Computed values

Compound  Symmetry  System  Theory  Remark  Result
non-crystalline In<sub>2</sub>O<sub>3</sub>  -  O atom (bonded to 4 In; 3.43 Å from the defect) at an O vacancy with one H 3.8 Å away (charge -1; as H on metal; the missing O was bonded to 3 In; the metals nearest to the vacant site are In at 1.8 Å, In at 1.9 Å, In at 2.2 Å, In at 3.5 Å and In at 3.5 Å)  HSE06 on r2SCAN geometries  such values missed their lab check; a learned potential made the glass; it may ionize in a larger cell; metals trap two of the electrons, and in HSE06 such forms are almost never as stable as charge +1  C_Q (e²qQ/h) of ¹⁷O 2.07 MHz
AlCl3 adsorbed on Al-terminated γ-TiAl(110) precovered with 4.4 N(CH3)2 per nm²  -  surface cell area 1.37 nm²  RPBE//rev-vdW-DF2  the same calculation in rev-vdW-DF2 missed its lab check on clean surfaces; the surface itself rearranges; the layer rearranges into a higher form than its reference, and a lower one may exist; it binds differently on the clean surface  shift in adsorption energy vs. the clean surface (positive if weaker) 1.75 eV
m-O<sub>2</sub>Zr  -  substitutional hafnium impurity at the zirconium site complexed with a substitutional niobium impurity at the zirconium site (Hf<sub>Zr</sub>–Nb<sub>Zr</sub>), charge -1, spin 1, about C1 symmetry, nucleus: Nb with 7 O at 2.11 to 2.28 Å, part of the defect and with the most spin  DD-PBE0 on HSE06 geometries  transition-metal guests' couplings missed their lab check; the orbital term is left out, and may be large  dipolar ⁹³Nb hyperfine coupling T (A∥ = A<sub>iso</sub> + 2T) 25.2 MHz
Mo substituting for Co at the coincidence interface of Si-terminated CoSi<sub>2</sub>(111) with N-terminated WC-type TaN(0001)  -  one impurity atom per 0.86 nm², near-coincidence match of 7:12 surface cells, in-plane rotation 10.9°, misfit accommodated by straining TaN -2.2% and -2.2%  RPBE  not checked against measurements; an idealized interface, with no sites tried inside the TaN; a lower structure may exist; the clean interface may be only metastable  segregation energy from its most stable form, off the lattice sites beside an empty Co site, in bulk CoSi2 (negative if bound) (most stable site) -2.11 eV
amorphous In-Zn oxide (In:Zn = 1:5)  -  O atom (of those within 4 Å) whose 1s level changes most at an O vacancy holding one H (charge -1; with two electrons trapped on metals)  HSE06 ΔSCF on r2SCAN geometries  not checked against measurements; a learned potential made the glass; most sites may ionize in a larger cell; some sites include a lasting rearrangement of the glass; most sites are probably less stable than at charge +1  1σ of the O 1s CLS (N = 19 sites) 0.31 eV
solid Ta(hmds)(CH2tBu)2(C3H9NSi) (CH2tBu has SMILES CC(C)(C)[CH2-], C3H9NSi has SMILES C[Si](C)(C)[N-2])  -  molecular crystal, space group P-1, 4 formula units per primitive cell  r2SCAN+rVV10//rev-vdW-DF2  the same calculation in rev-vdW-DF2 missed its lab check on differences between like compounds  ΔE<sub>sub</sub> (static, no vibrations) 132.3 kJ/mol; Δ<sub>sub</sub>H at 298 K (approximated by static Δ<sub>sub</sub>E − 2RT) 127.3 kJ/mol
lone Os ad-atom on Ni(100)  -  -  RPBE  the same calculation in r2SCAN+rVV10 missed its lab check on barriers  hopping diffusion barrier E<sub>hop</sub> along the lowest-barrier direction 1.104 eV; adatom–substrate atom exchange barrier 0.900 eV
amorphous ternary oxide containing indium and zinc in a mole ratio of 2 to 1  -  O atom (bonded to 2 In and 1 Zn; 1.74 Å from the defect) at interstitial H (charge +1; as a hydroxyl; nearest metals Zn at 2.3 Å, In at 2.6 Å, In at 2.7 Å, In at 2.8 Å and In at 3.0 Å)  HSE06 on r2SCAN geometries  such values missed their lab check; a learned potential made the glass  C_Q (e²qQ/h) of ¹⁷O 4.71 MHz
α-Al2O3  R-3c  interstitial C, charge -2, no free-carrier scattering, 1e20 defects/cm³, averaged over directions  HSE06 (partly with r2SCAN force constants) + T-matrix and Boltzmann transport  the same calculation in r2SCAN missed its lab check on dopants that give free carriers; the defect's scattering is probably a little low  phonon thermal conductivity at 200 K 41.3 W/(m·K); phonon thermal conductivity at 400 K 19.9 W/(m·K); phonon thermal conductivity at 600 K 13.8 W/(m·K)
a-InGaZnO (In:Ga:Zn = 1:2:1)  -  mean spectrum of 8 random O atoms, pristine structure from quench run 7, 1 eV line broadening, absolute energy scale set by the measured peak of ZnO  LAK with a full core hole on r2SCAN geometries  not checked against measurements; a learned potential made the glass  O K-edge XANES peak height (absolute cross section, peak 1 of 2) 0.92 Mb; X-ray absorption cross-section σ at the 2nd of 2 O K-edge peaks 0.88 Mb
V_O + H near the HfO<sub>2</sub>/Si(001) interface  -  6.5 Å into the amorphous HfO<sub>2</sub> from interface 1, the upper (001) face of silicon against HfO<sub>2</sub>  r2SCAN  one site in one model; not checked against measurements  energy released on binding a free H atom, with the defect in charge state +1 both before and after 3.75 eV; E<sub>bind</sub> (isolated H atom reference, E<sub>F</sub> = E<sub>CBM</sub>(Si), > 0 if bound) 3.75 eV
amorphous ternary oxide containing indium and gallium in a mole ratio of 2 to 1  -  O atom (bonded to 3 In and 1 Ga; 2.86 Å from the defect) at an O vacancy holding two H (charge +2; as one H on metal and a hydroxyl; the missing O was bonded to 2 In and 2 Ga; nearest metals Ga at 1.9 Å, In at 2.2 Å, In at 2.3 Å, Ga at 3.3 Å and Ga at 3.5 Å)  r2SCAN  not checked against measurements; a learned potential made the glass; without the cell's charged background, about 0.2 eV higher per unit of positive charge; with the core hole its sign may differ  O 1s binding energy shift in the initial-state approximation, relative to the O mean in the pristine film -0.03 eV; initial-state chemical shift of the O 1s XPS binding energy from the same atom's defect-free value 0.03 eV